With LDA, we obtain for the (11-20) surface of Li2BiNbO6 in R-3 (7.7 Å film) a ⟨d_NN⟩ of 1.916 Å, a film thickness measured between the outermost atomic centers of 6.957 Å and a smallest interatomic separation of 1.766 Å. With PBE+D3(BJ), we obtain for low quartz (silica) a calculated energy band gap of 5.84 eV. Experiment gives SiO2 (P3221) a band gap of 9.0 eV (quartz, approximate). With PBEsol, we obtain for triclinic SiGe in P1, No. 1 an a-axis lattice constant of 6.461 Å, a b-axis length of 6.774 Å and a lattice parameter c of 6.776 Å. Calculations on the (010) monoclinic MgZn3S3Se surface in Cm, No. 8 (9.7 Å film) with PBEsol yield an E_surf of 0.44 J m-2. With r2SCAN+rVV10, we obtain for the (010) orthorhombic MoGeSi surface in Fdd2, No. 43 (6.6 Å film) (remark: doubtful: it includes the strain energy of another functional's geometry) an E_surf of 1.88 J m-2. Calculations on the (001) surface of CoP in Pnma (8.2 Å film) with PBE yield a D(E) averaged from about 0.2 eV below to about 0.2 eV above E_F of 0.369 states/eV per atom. Calculations on In substituting for Pb in matlockite (PbFCl) in P4/nmm (under -1.5% of biaxial strain in the (001) plane, 12.5% In) with PBE yield a total magnetic moment per cell of 1 μ_B and a highest spin magnetic moment among all atomic sites of 0.219 μ_B. With r2SCAN+rVV10, we obtain for a neutral interstitial H atom in orthorhombic BN (boron nitride) in Fmm2, No. 42 (24-atom cell) (remark: doubtful: the moment doesn't fit the electron count, so bands are partly filled on this k-mesh) a calculated largest gap near E_F of 3.486 eV and a calculated HOMO-LUMO gap of 0.000 eV. Measurements on undoped BN (phase not stated) find a band gap of 6.4 eV (300 K, indirect). With RPBE, we obtain for the (0001) rhombohedral vanadium sesquioxide surface (9.5 Å film) an electron work function of 3.09 eV. In experiments on V2O3 (R-3c), the work function is 4.9 eV (photoemission spectroscopy). Calculations on substitutional W in hcp rhenium in P63/mmc, No. 194 (1 in 36) with PBE yield a D(E) averaged from about 0.4 eV below to about 0.4 eV above E_F of 0.840 states/eV per atom. Calculations on Se substituting for Cl in ZrTiCl6 in P-31m (5.56% Se) with PBE+D3(BJ) yield a total magnetic moment per cell of 0.469 μ_B and a highest spin magnetic moment among all atomic sites of 0.195 μ_B. With PBEsol, we obtain for a (11-20)-oriented surface of trigonal NiSi2 (nickel disilicide) in P-3m1, No. 164 (5.7 Å film) (remark: doubtful) a D(E) averaged from about 0.2 eV below to about 0.2 eV above E_F of 0.296 states/eV per atom. With r2SCAN, we obtain for a neutral interstitial Ne atom in half-Heusler YNiSb (24-atom cell) a maximum host-atom displacement of 0.084 Å. With MACE-MPA-0+D3(BJ) (machine-learned potential), we obtain for the (100) surface of BaTeS2 in P-421m (7.2 Å film) an E_surf of 0.45 J m-2. Calculations on a substitutional C impurity at the B site in hexagonal Ru7B3 in P63mc, No. 186 (8.33% C) with PBEsol yield a D(E) averaged from about 0.4 eV below to about 0.4 eV above E_F of 0.852 states/eV per atom. With PBEsol, we obtain for the (11-20) hexagonal MnFe3 surface in P-6m2, No. 187 (7.3 Å film) (remark: doubtful) a ⟨d_NN⟩ of 2.334 Å, a film thickness measured between the outermost atomic centers of 5.930 Å and a smallest interatomic separation of 2.289 Å. Calculations on the (11-20) surface of ZnInAlO4 in R3m (6.6 Å film) with HSE06 yield a calculated lowest direct band-gap energy E_dir of 3.286 eV. With PBE, we obtain for the (100) surface of CuAl6 in C2/m (11.2 Å film) a D(E) averaged from about 0.2 eV below to about 0.2 eV above E_F of 0.399 states/eV per atom. With optB88-vdW, we obtain for rhombohedral AgAu in R-3m, No. 166 a D(E) averaged from about 0.4 eV below to about 0.4 eV above E_F of 0.262 states/eV per atom. With mBJ, we obtain for N substituting for Si in Li2MgSi in P-43m (1 in 8) a calculated HOMO-LUMO gap of 0.000 eV. Calculations on a (111)-oriented surface of auricupride (AuCu3) (8.6 Å film) with PBE yield a calculated energy band gap of 0.00 eV. As measured, bulk AuCu3 (Pm-3m) has a band gap of 0 eV (a metal, no gap). Calculations on Au2Bi in Fd-3m with PBE yield a D(E) averaged from about 0.4 eV below to about 0.4 eV above E_F of 0.231 states/eV per atom. Calculations on a neutral Se vacancy in Nb2S2SeTe in P3m1 (24-atom cell) with PBE+D3(BJ) (remark: doubtful) yield a D(E) averaged from about 0.4 eV below to about 0.4 eV above E_F of 0.625 states/eV per atom. With LDA, we obtain for tetragonal ZnZr2 in I4/mmm, No. 139 an a-axis lattice constant of 3.020 Å and a lattice parameter c of 12.42 Å. When ZnZr2 (I4/mmm) is measured, a = 3.3, c = 11.26 Å (MoSi2 type).